| formula | symmetry | system | lab value | functional | result |
|---|---|---|---|---|---|
| Sr₂CaO₃ | #164 | - | - | rigid-ion Morse (force field) | lowest optical phonon frequency at Γ (imaginary shown as negative) 110.4 cm⁻¹ |
| HfZr₃Pt₂ | #99 | - | - | HSE06 | lowest optical phonon frequency at Γ (imaginary shown as negative) 69.12 cm⁻¹ |
| Sc₂PdAg | #123 | - | - | r2SCAN | lowest optical phonon frequency at Γ (imaginary shown as negative) 86.61 cm⁻¹ |
| Rb₂AuCl | #123 | - | - | WC | lowest optical phonon frequency at Γ (imaginary shown as negative) 52.84 cm⁻¹ |
| TiRhAg₂Al₈ | #89 | - | - | PBEsol | lowest optical phonon frequency at Γ (imaginary shown as negative) -33.53 cm⁻¹ |
| Cs₂PtCl₂Br₂ | #25 | -1% biaxial strain parallel to (001) | - | PBEsol | lowest optical phonon frequency at Γ (imaginary shown as negative) 50.57 cm⁻¹; average ε∞ 2.902; mean long-wavelength refractive index 1.704 |
| TiV₂Sb | #131 | - | - | SevenNet-0 (machine-learned potential) | lowest optical phonon frequency at Γ (imaginary shown as negative) 96.82 cm⁻¹ |
| W₂Nb₅ | #166 | - | - | r2SCAN | lowest optical phonon frequency at Γ (imaginary shown as negative) 127.1 cm⁻¹ |
| Rb2TeBr4I2 | C2/m | on the lattice of K2TeBr4I2 | - | PBEsol | lowest optical phonon frequency at Γ (imaginary shown as negative) 24.80 cm⁻¹; average ε∞ 4.934; mean long-wavelength refractive index 2.221 |
| Zr₂VC₂N | #139 | - | - | MACE-MPA-0 (machine-learned potential) | lowest optical phonon frequency at Γ (imaginary shown as negative) -198.1 cm⁻¹ |
| Ta₂Si | #140 | - | - | LDA | lowest optical phonon frequency at Γ (imaginary shown as negative) 110.3 cm⁻¹ |
| monoclinic ZrO₂ | - | - | thermal conductivity = 7.1 W/(m K) (monoclinic, ceramic, 298 K) | r2SCAN | lowest optical phonon frequency at Γ (imaginary shown as negative) 101.9 cm⁻¹; Tr(κL)/3 at 300 K 10.41 W m⁻¹ K⁻¹; mean phonon thermal conductivity κph at 300 K, excluding phonon-isotope scattering 10.52 W m⁻¹ K⁻¹ |
| cubic GaAs | - | [001]–[110] shear strain: +6.75% | - | r2SCAN | lowest optical phonon frequency at Γ (imaginary shown as negative) 253.5 cm⁻¹ |
| Ni2Ge2STe3 | R3m | on the lattice of Pb2Ge2STe3 | - | PBEsol | lowest optical phonon frequency at Γ (imaginary shown as negative) -44.51 cm⁻¹ |
| YNbSi | P4/nmm | - | - | PBEsol | lowest optical phonon frequency at Γ (imaginary shown as negative) 126.5 cm⁻¹ |
| Ca₃SnF₂ | #63 | +0.8% biaxial strain parallel to (001) | - | PBEsol | lowest optical phonon frequency at Γ (imaginary shown as negative) 50.21 cm⁻¹ |